Computed values

1. two GaSe-type In2SeTe layers, Se-In-In-Te (from the bottom) on Te-In-In-Se (from the bottom), AbbA CbbC stacked, bottom-up stacking notation, uppercase anions: optB86b-vdW (remark: not checked against measurements; sensitive to the choice of valence shells) E − E(AbbA BaaB) -17.81 meV per unit cell, vdW gap d_vdW (atomic plane to atomic plane) 2.835 angstrom